First-principles data

Crystal, System, Functional, Remark, Harmonic wavenumber of the guest with the glass held still (highest mode) [cm-1], Harmonic wavenumber of the guest with the glass held still (2nd highest mode) [cm-1], Harmonic wavenumber of the guest with the glass held still (3rd highest mode) [cm-1], Harmonic wavenumber of the guest with the glass held still (4th highest mode) [cm-1], Harmonic wavenumber of the guest with the glass held still (5th highest mode) [cm-1], Harmonic wavenumber of the guest with the glass held still (6th highest mode) [cm-1]
normal-density SiO₂ continuous random network generated by bond switching, "one CO2 molecule, transition state at a single cell's bottleneck: centre to nearest atom of the empty glass 2.42 Å, ring composition 7 Si and 7 O, shortest guest–glass separation C···O 2.55 Å", r2SCAN+rVV10, the glass is a bond-switching model, 2410, 1350, 630, 620, 270, 230